First-principles data

Crystal; Symmetry; System; Functional; Remark; Result
tetragonal V6Ga2C; I4/mmm; neutral vanadium antisite on the Ga site, 36 atoms per supercell; DFT (PBEsol); doubtful: the average over energy may be far from the value at the Fermi level itself, and can even change the other way; density of states within about 0.4 eV of the Fermi level 0.822 states/eV per atom
MgS; Cm; -; DSH; -; computed band gap 5.5 eV
hexagonal Hf5Si3; P63/mcm; K on the Hf site (K_{Hf}) (15-fold site), 1/20 substitution; DFT (PBEsol); -; density of states within about 0.4 eV of the Fermi level 0.496 states/eV per atom
triclinic CuZn3InS5; P1; -; DFT (r2SCAN); -; "lattice constant a 6.320 Å; lattice constant b 6.657 Å; lattice constant c 10.17 Å"
Y7Rh3; P63mc; Lu substituting for Y (site 1 of 3), 1 in 28; DFT (r2SCAN); -; density of states within about 0.4 eV of the Fermi level 1.011 states/eV per atom
(100)-oriented ThCr2Si2-type NdCo2P2 surface; -; 7.6 Å thick layer; DFT (PBEsol); -; "density of states within about 0.2 eV of the Fermi level 1.460 states/eV per atom; spin polarisation near the Fermi level 65.02 %; largest spin moment on one atom 3.185 μB"
monoclinic FeCo2NiB4; Pm; C on the B site (C_{B}) (site 3 of 4), 1/16 substitution; AM05; -; density of states within about 0.4 eV of the Fermi level 0.419 states/eV per atom
(10-10)-oriented hexagonal TaNiGa surface; P-62m; 5.4 Å thick layer; HISS; -; density of states within about 0.2 eV of the Fermi level 0.677 states/eV per atom
tetragonal Y4SnSiS2; I-4m2; -; HISS; -; "transverse speed of sound in a polycrystal 3.282 km/s; elastic Debye temperature 371.8 K"
InAl2B2As5; R3m; -; DFT (PBEsol); -; "elastic constant C44 35.91 GPa; Poisson's ratio (Hill average) 0.266; Vickers hardness (empirical estimate) 6.627 GPa; longitudinal speed of sound in a polycrystal 5.416 km/s; transverse speed of sound in a polycrystal 3.059 km/s; elastic Debye temperature 373.2 K"
cubic RhPdCuIn; F-43m; -; DFT (r2SCAN); -; formation energy -0.4 eV/atom
BaPtCu; P-6m2; Au substituting for Pt, 1 in 8; hybrid DFT (HSE06); -; substitution energy 0.1 eV
CaSi2O5; P-1; Sb substituting for Si (site 5 of 5), 1 in 8; DFT-LDA; -; "net spin moment of the cell 1 μB; largest spin moment on one atom 0.208 μB"
hexagonal Hf6PtIn2; P-62m; neutral B at an interstitial site (B_{i}), 27 atoms per supercell; DFT (r2SCAN); -; density of states within about 0.4 eV of the Fermi level 0.741 states/eV per atom
(101)-oriented tetragonal Ti4CoBi2 surface; I4/mcm; 4.4 Å thick layer; DFT-LDA; -; work function 4.4 eV
(110)-oriented monoclinic MgCoZn12 surface; C2/m; 11.7 Å thick layer; hybrid DFT (HSE06); -; work function 4.3 eV
triclinic HfTa2AlC4; P1; -; DFT-LDA; doubtful: it includes the strain energy of another functional's geometry; formation energy -0.5 eV/atom
(100)-oriented tetragonal CsCuF3 surface; P4/mbm; 12.9 Å thick layer; EV93; doubtful; work function 5.0 eV
triclinic MgZnSe2; P1; Ga on the Zn site (Ga_{Zn}) (site 2 of 3), 1/6 substitution; DFT-LDA; doubtful; "net spin moment of the cell 0.292 μB; largest spin moment on one atom 0.071 μB"
trigonal Ti2TaW2N5; P3m1; neutral W antisite on the Ti site (W_{Ti}) (site 2 of 2), 40 atoms per supercell; DFT (r2SCAN); -; "mean outward shift of the defect site's first shell of neighbours -0.004 Å; largest shift of a host atom 0.035 Å"
monoclinic Ba3SrCd4Sb4Br4; Pm; -; DFT (PBEsol); -; energy of mixing from SrCdSbBr and BaCdSbBr in the R-3m structure -0.500 meV/atom
rhombohedral InGaMgO4; R3m; -; PBE0@PBE; -; "computed widest gap near the Fermi level 4.375 eV; computed gap between filled and empty levels 4.375 eV"
Ta5Mo; P4/mmm; (110) surface, 9.2 Å film; r2SCAN+SOC; -; density of states within about 0.2 eV of the Fermi level 1.074 states/eV per atom
monoclinic In5AsSb4; Cm; neutral H at an interstitial site (H_{i}), 30-atom supercell, elemental reference states; r2SCAN+D3(BJ)-ATM+SOC; doubtful: it includes the strain energy of another functional's geometry; formation energy 1.1 eV